Calculations on tetragonal LaAg₂GeSi [I4mm] with DFT (PBEsol) yield a bulk elastic modulus of 100 GPa.
Calculations on BeAg2SiTe4 [I-4] with DFT (PBEsol) yield a V/N of 27.2 Å³/atom.
With DFT (PBEsol), we obtain for trigonal Cd₅HgS₄Se₂ [P3m1] a hole conductivity effective mass (directional harmonic mean) of 0.203 mₑ, an arithmetic mean of the Voigt and Reuss shear moduli of 16.18 GPa, an isotropic Young's modulus in the Voigt–Reuss–Hill (VRH) scheme of 44.38 GPa, a C11 of 80.43 GPa and a C12 of 49.14 GPa.
Calculations on CsIrO2 [R-3m] with DD-RSH-CAM yield a calculated band gap Eg of 3.46 eV.
Calculations on orthorhombic Ba₄SSe₃ [Cmmm] with r2SCAN meta-GGA yield a V/N of 35.8 Å³/atom.
With DFT (PBEsol), we obtain for monoclinic RbTaSCl₄ [C2] a formation energy from the elements of -1.50 eV per atom.
With DFT (PBEsol), we obtain for monoclinic KNaMg₂Ge₄O₁₀F₂ [C2/m] a formation energy from the elements of -2.20 eV per atom.
Calculations on tetragonal Ge₂Sn [P4/nmm] with SCAN+rVV10 yield a DOS near EF (about ±0.2 eV) of 0.473 states/eV per atom.
Calculations on delafossite CuAlO₂ [R3̄m] (under uniaxial strain of +1% in the [0001] direction) with MS-PBEl yield an E(ε) − E(0) of 1.376 meV per atom and a stress along the uniaxial loading direction (positive for tension) of 5.170 GPa.
Calculations on tetragonal MgLaNiSi₂ [I4̄m2] (in the MgLaPdSi₂ lattice) with HSE06 hybrid DFT yield a calculated band gap Eg of 0.00 eV.
Calculations on tetragonal HfTiMnAu [P4mm] with HSE03 yield a calculated band gap Eg of 0.00 eV.
Calculations on tetragonal ScAl₄As₅ [I4̄] with r2SCAN meta-GGA yield a V/N of 24.0 Å³/atom.
With HSE06 hybrid DFT, we obtain for monoclinic Ir₃Ni₂ [C2/m] a calculated band gap Eg of 0.00 eV.
With HSE06 hybrid DFT, we obtain for CsCl2 [C2/m] a lowest optical-branch frequency at the BZ center (negative for an imaginary mode) of 22.39 cm⁻¹.
Calculations on orthorhombic In₂Te [Cmcm] (ε_biax = -1% in the (100) plane) with DFT (PBEsol) (remark: without LO-TO splitting) yield a highest optical phonon frequency at Γ of 113 cm⁻¹.
Calculations on rhombohedral LaCa [R3̄m] with SOGGA11 yield an ab-plane ρ × λ of 11.47 10⁻¹⁶ Ω m² and a ρ0 × λ (∥ c) of 13.89 10⁻¹⁶ Ω m².